Simulation summary

## BaAgSn3 in I4mm
HSE06 hybrid DFT results
mean density of states in a window of roughly ±0.2 eV centred on E_F: 0.232 states/eV per atom

## InRhPtHf in F-43m
SevenNet-0 (machine-learned potential) results
remark: without LO-TO splitting
highest Γ-point phonon frequency: 139 cm^-1

## Al4In3As7 in R3m
HISS+SOC results
CBM effective mass: 0.10 m_0

## GaNiCu3Zr in R3m
r2SCAN+rVV10 results
formation energy per atom: -0.27 eV per atom

## CoB in P63/mmc, same cell size and shape as IrB
GGA-PBEsol results
mean density of states in a window of roughly ±0.2 eV centred on E_F: 0.332 states/eV per atom
mean Fermi velocity ⟨v_F⟩: 3.396 10⁵ m/s
largest local spin magnetic moment μ_spin: 0.000 Bohr magnetons
polarization-averaged intraband plasma energy: 3.456 eV
basal-plane Drude plasma energy ħω_p: 3.335 eV
intraband plasma frequency ω_p (E ∥ c): 3.687 eV

## HfSSe in P21/m
GW (G₀W₀@r2SCAN) results
calculated minimum direct band gap: 1.905 eV

## InB3P2Sb2 in Cmm2
r2SCAN meta-GGA results
calculated E_g: 0.00 eV

## Sc2AsSe in R-3m, on the lattice of Sc2AsS
HSE06 hybrid DFT results
mean density of states in a window of roughly ±0.2 eV centred on E_F: 0.312 states/eV per atom
mean Fermi velocity ⟨v_F⟩: 7.371 10⁵ m/s